* Ni2CoFe (Pmm2, orthorhombic), shear strain of +2.25% between the [001] and [100] directions: MS2 magnetization M 1.45 μB/atom